At the GGA-PBEsol level, a (110) slab of FePd2Au [#123] (d_slab = 5.9 Å) shows a density of states within about 0.2 eV of the Fermi level of 0.735 states/eV per atom, a spin polarisation near the Fermi level of -61.53 % and a largest spin moment on one atom of 3.252 μB.
At the HSE06 level, a neutral Be vacancy (site 2 of 3) in Be12Au [#139] (52-atom host supercell, Au-rich regime) (remark: doubtful: it includes the strain energy of another functional's geometry) shows a formation energy of 0.11 eV.
At the LDA level, an In atom occupying an Ag lattice site in CaAg2Zn2 [#139] (1 in every 10 substituted) shows a density of states within about 0.4 eV of the Fermi level of 0.443 states/eV per atom.
According to LDA, FeNiGa6 [#31] (remark: doubtful: it includes the strain energy of another functional's geometry) has an energy of mixing from NiGa3 and FeGa3 in the P42/mnm structure of -13.90 meV/atom.